Calculated properties

[DFT (LDA)] Ni2GaSb in Pmn21, (100) surface, 3.6 Å film (remark: doubtful: it includes the strain energy of another functional's geometry): surface energy γ = 1.35 J/m²
[WC] BiS2 in C2/m, (001) surface plane, 22.0 Å film (remark: doubtful: it includes the strain energy of another functional's geometry): surface energy γ = 0.30 J/m²
[DFT-PBEsol] Pb2SnSe2Te in Imm2, (100) surface, 4.4 Å film: surface energy γ = 0.24 J/m²
[DFT-PBEsol] rock-salt SrO in Fm-3m, (110) surface plane, 7.2 Å film (remark: doubtful: it includes the strain energy of another functional's geometry): surface energy γ = 1.19 J/m²
[SevenNet-l3i5 (machine-learned potential)] ilmenite-type ZnSnO3, (0001) surface plane, 4.7 Å film: surface energy γ = 0.32 J/m²
[MACE-MPA-0 (machine-learned potential)] TiTa in Cmmm, (010) surface plane, 4.6 Å film: surface energy γ = 1.85 J/m²
[PET-OMat-S (machine-learned potential)] hcp Zn, (0001) surface plane, 12.3 Å film: surface energy γ = 0.40 J/m²; vs experiment: surface energy 0.4 J/m² (single crystal, (0001) face, 298 K, approximate value, cleavage)
[DFT (LDA)] Al2CS in R3m, (11-20) surface plane, 6.9 Å film (remark: doubtful: it includes the strain energy of another functional's geometry): surface energy γ = 1.41 J/m²
[DFT-PBEsol] Lu in P6_3/mmc, (11-20) surface plane, 8.6 Å film: surface energy γ = 1.26 J/m²
[PET-OMat-S (machine-learned potential)] ZrCuSiP in P4/nmm, (100) surface plane, 3.6 Å film: surface energy γ = 1.51 J/m²
[DFT-PBE] Zr2RuFeSe2 in R3m, (11-20) surface plane, 8.4 Å film (remark: doubtful): surface energy γ = 1.25 J/m²
[DFT-PBE] orthorhombic PtSi in Pnma, (100) surface, 5.7 Å film: surface energy γ = 1.42 J/m²
[DFT-PBE] B20 CoGe, (001) surface plane, 6.9 Å film (remark: doubtful: it includes the strain energy of another functional's geometry): surface energy γ = 1.25 J/m²
[RPBE] Li4Ag2InBi in R3m, (11-20) surface plane, 4.6 Å film (remark: doubtful: it includes the strain energy of another functional's geometry): surface energy γ = 0.58 J/m²
[SevenNet-0 (machine-learned potential)] HfTiO4 in I-4m2, (100) surface plane, 5.9 Å film: surface energy γ = 0.66 J/m²
[DFT-PBEsol] cubic Cs3AlF6, (110) surface plane, 9.8 Å film: surface energy γ = 0.29 J/m²